| compound | symmetry | system | method | result |
|---|---|---|---|---|
| Ag5H4F | R-3m | with the lattice vectors of Na5H4F | HISS | computed band gap 1.8 eV |
| Cu2ZnTiS2Se2 | Fmm2 | - | r²SCAN | electron effective mass 1.17 electron masses |